Calculated properties

r2SCAN run on K₂TeO₂F₄ [I4/m, no. 87] finished: bulk modulus B = 19 GPa
r2SCAN run on NaAgMnTe₂ [Cm, no. 8], pressure: 1 GPa finished: net magnetic moment μ = 0.00 μB per atom